Q: What does r2SCAN give for Fe8Ir (I4/mmm, no. 139)?
A: The equilibrium crystal shape (ECS) elongation is 1, the flatness of the equilibrium crystal shape is 1, the area-weighted mean surface energy from the Wulff construction is 2.58 J/m2, the formation energy of a 5 nm nanoparticle is 0.163 eV atom⁻¹ and the sphericity of the equilibrium crystal shape is 0.97.

Q: What does the study of doping limits (r2SCAN, against HSE06's band edges) give for BeS5Zn4 (I-4m2, no. 119)?
A: The n-type doping limit below the CBM is 0.77 eV, the p-type Fermi-level pinning energy above the valence-band maximum is -0.22 eV and the higher of the two doping limits, each measured into the gap from its band edge is 0.77 eV.

Task: estimate the r2SCAN+rVV10 result for GaGeNb (Fdd2, no. 43).
Answer: G 105 GPa and Young's modulus (Y) 256 GPa

Q: What does HSE06+MBD-FI (on r2SCAN+rVV10's structures) give for PbCN2 (lead cyanamide) (Pnma, no. 62) (scheme: MBD-FI, parts: layers)?
A: The HSE06 exfoliation energy per unit area with many-body dispersion (MBD-FI) is 16.6 meV Å⁻².

Task: estimate the r2SCAN+rVV10 result for Ga2OSc6 (Fm-3m, no. 225).
Answer: largest atom-resolved magnetic moment 0.28 μ_B, saturation magnetic polarisation Js 0.26 T, modulus of the electron spin polarization P(EF) 70 % and energy change from FM to the most stable non-FM ordering 5 meV per magnetic atom

Task: estimate the r2SCAN+rVV10 result for As4Hg2SiSn (I-4, no. 82).
Answer: equilibrium crystal shape (ECS) elongation 1.05, flatness of the equilibrium crystal shape 1, Wulff area fraction of the main facet family 25 %, area-weighted mean surface energy from the Wulff construction 0.65 J/m2, formation energy of a 5 nm nanoparticle 0.096 eV atom⁻¹ and sphericity of the equilibrium crystal shape 0.97

Q: What does r2SCAN give for a (110) slab of MgO8Pb2Sr3 (Pm, no. 6)?
A: The γ_surf is 0.82 J/m2.

Q: What does r2SCAN+rVV10 give for CuCd2AlTe4 (Pmn21)?
A: The theoretical density is 5.59 g/cm3, the energy relative to the most stable decomposition products is 12 meV/atom and the cohesive energy per atom is 3.00 eV atom⁻¹.

Task: estimate the r2SCAN+rVV10 result for As2CuGa3Te2 (C2, no. 5).
Answer: G 35 GPa and Young's modulus (Y) 89 GPa

Q: What does r2SCAN give for Nd3Ni4Si4 (Immm, no. 71)?
A: The formation energy is -0.65 eV atom⁻¹.

Task: estimate the r2SCAN result for CuAlTe2 (copper aluminum telluride) (I-42d, no. 122).
Answer: formation energy -0.42 eV atom⁻¹

Q: What does HSE06 give for Na2SO3 (sodium sulphite) (P-3, no. 147)?
A: The calculated minimum direct band gap is 6.75 eV.